Simulation summary

| crystal | symmetry | system | method | remark | result |
|---|---|---|---|---|---|
| germanium (001) (clean, 2x1 reconstruction) | - | band of the bend of GeH bonded to three Ge (2 modes per cell) at the reacting site after the step AsH3(g) → AsH2* + H* (at the two atoms of one dimer (bare Ge and bare Ge)), computational cell 2.6 nm² in area | PBEsol | the product may have lower forms | harmonic wavenumber (intensity-weighted mean) 523 cm-1 |
| RuOF4 adsorbed on Ru(0001) precovered with 4.9 C2H5 per nm² | - | 1.02 nm² cell | RPBE//rev-vdW-DF2 | the same calculation in rev-vdW-DF2 missed its lab check on clean surfaces; the layer has a lower arrangement that the search missed; the search may have missed a lower arrangement of the layer | adsorption energy (negative if bound) -2.37 eV; change in adsorption energy from the clean surface (positive if weaker) 0.62 eV |
| RuF₅* dissociation to RuF₄* + F* on the Ru/Si termination of CsCl-type RuSi(110), I-precovered at 4.1 nm⁻² | - | slab area 0.97 × 10⁻¹⁴ cm² per cell | r²SCAN+rVV10//rev-vdW-DF2 | the same calculation in rev-vdW-DF2 missed its lab check on clean surfaces' barriers; the layer rearranges into a higher form than its reference, and a lower one may exist; no saddle, as the path falls straight to the products | energy of the proposed path's top relative to the gas-phase reactant -3.08 eV |
| monoclinic HfO2 | P21/c | Al on Hf's site next to S on O's site, charge 0, spin 1/2, on the O site with 3 Hf at a mean 2.08 Å, about C1 symmetry, nucleus: O with 3 Hf at 2.09 to 2.12 Å, 3.04 Å from the atom with the most spin | PBEsol on HSE06 geometries | this charge is never the stable one | isotropic ¹⁷O hyperfine coupling a -3.51 MHz; axial ¹⁷O hyperfine coupling b (A∥ = a + 2b) -3.54 MHz; quadrupole coupling eQVzz/h of ¹⁷O 1.44 MHz; net spin on the atom (in its Voronoi cell) 0.025 electrons |
| amorphous multicomponent oxide with In, Ga and Zn cations in a mole ratio of 3:2:1 | - | O atom (bonded to 1 In, 1 Ga and 1 Zn; 3.77 Å from the defect) at an O vacancy (charge +2; the missing O was bonded to 1 In, 1 Ga and 1 Zn; nearest metals Ga at 2.1 Å, Zn at 2.1 Å, In at 2.2 Å, Ga at 3.1 Å and Ga at 3.3 Å) | HSE06 on r²SCAN geometries | such values missed their lab check; a learned potential made the glass | quadrupole coupling C_Q of ¹⁷O 5.35 MHz |
| N dangling-bond site backed by two Si with H added, close to the Si₃N₄/polar-Al₀.₂₅Ga₀.₇₅N interfaces | - | 1.8 Å into amorphous Si₃N₄ from interface 2 (N face, (0001̄), of Al₀.₂₅Ga₀.₇₅N) | HISS | one site in one model; a lower structure may be missing; not checked against measurements | binding energy (positive if bound) relative to a free H atom (charge 0 before and after) 4.78 eV; binding energy (positive if bound) relative to a free H atom (Fermi level at the VBM of Al0.25Ga0.75N) 4.78 eV; binding energy (positive if bound) relative to a free H atom (Fermi level at mid-gap of Al0.25Ga0.75N) 4.57 eV; binding energy (positive if bound) relative to a free H atom (Fermi level at the CBM of Al0.25Ga0.75N) 2.27 eV |
| Ge substituting for Hf near the a-HfO₂/a-InGaZn₄O₇ interface | - | z = 1.1 Å into a-HfO₂ (z = 0 at interface 1), bonding neighbors: 5 O | HSE06 | one site in one model | net spin moment (charge state +2) 0.00 μB; length of the Ge atom's shortest bond, to O (charge state +2) 1.725 Å; intrinsic atomic orbital (IAO) charge of the Ge atom (charge state +2) 1.52 e |
| H2O adsorbed on Hf/N-terminated HfN(100) | - | - | RPBE//rev-vdW-DF2 | the same calculation in rev-vdW-DF2 missed its lab check on binding energies | harmonic free energy of adsorption at 10 Pa (200 °C) 0.70 eV; harmonic free energy of adsorption at 10 Pa (300 °C) 0.91 eV; harmonic free energy of adsorption at 10 Pa (400 °C) 1.12 eV |